DFT results

Within PBEsol, Al4NiPtRu2 (space group #123) is found to have an average volume per atom of 13.1 Å³/atom.